Calculated properties

## tetragonal Pd₄Ag₂ZnHg intermetallic in P4/mmm, #123, m/n superlattice, m = 1, n = 1
SOGGA11 results
E_f: -0.22 eV atom⁻¹

## Ti₂PSe₂, 2D sheet
DFT-r2SCAN results
calculated band-gap energy: 0.00 eV

## hexagonal titanium tin phosphide (Ti₂SnP) in P6₃/mmc, #194
OFR2 results
remark: doubtful: it includes the strain energy of another functional's geometry
E_f: -0.82 eV atom⁻¹

## tetragonal Nb₅RuSiGe in P4̄m2, #115, m/n superlattice, m = 2, n = 2
MACE-MPA-0 (machine-learned potential) results
volume: 16.3 Å³/atom

## orthorhombic CsAuSeS in Pmc2₁, #26, m/n superlattice, m = 2, n = 2
MS1 results
average electron effective mass: 0.61 m_0

## tetragonal TaVPd intermetallic in P4mm, #99, m/n superlattice, m = 1, n = 1
AM05 results
density of states N(E) averaged over approximately EF ± 0.4 eV: 0.940 states/eV per atom

## orthorhombic Cu₂GeSSe₂ in Cmc2₁, #36
HSEsol results
calculated band-gap energy: 0.93 eV

## tetragonal Mg₂RuAg intermetallic in P4/mmm, #123
DFT-PBEsol results
density of states N(E) averaged over approximately EF ± 0.4 eV: 0.532 states/eV per atom
Hill shear modulus: 54.32 GPa
isotropic Young's modulus in the Voigt–Reuss–Hill (VRH) scheme: 138.8 GPa
second-order elastic constant C11: 172.4 GPa
second-order elastic constant C12: 60.21 GPa
second-order elastic constant C13: 84.03 GPa

## CsScCdS3 in Cmcm
SOGGA results
hole eff. mass (directional harmonic avg.): 0.571 m_0
median photon energy hν for optical transitions: 5.198 eV

## hexagonal Ru₂BC in P6̄m2, #187, m/n superlattice, m = 2, n = 2
DFT-r2SCAN results
volume: 9.9 Å³/atom

## cubic WV₄Al intermetallic in F4̄3m, #216
r²SCAN+SOC results
density of states N(E) averaged over approximately EF ± 0.4 eV: 1.175 states/eV per atom

## indium oxide (In₂O), 2D sheet, untwisted bilayer, In over a subsurface In site of the other layer
r²SCAN+D3(BJ) results
work function φ: 4.27 eV